Calculated properties

formula	symmetry	case	method	remark	result
CsAg5Bi2	P3m1	-	optB88-vdW	doubtful: it includes the strain energy of another functional's geometry	formation energy 0.05 eV/atom
Fe1 Ni1 Pt2	P4/mmm	-2.25% strain along the [001] axis, no transverse cell relaxation	r2SCAN	-	lowest optical phonon at the zone centre (negative if imaginary) 110.4 cm⁻¹
Cd1 Pb2 Se2 Te1	P-3m1	-	PBEsol	without LO-TO splitting	highest zone-center phonon frequency 145 cm-1
ordered SrSe<sub>0.8</sub>Te<sub>0.2</sub>	Immm	-	PBEsol	-	calculated band gap 1.79 eV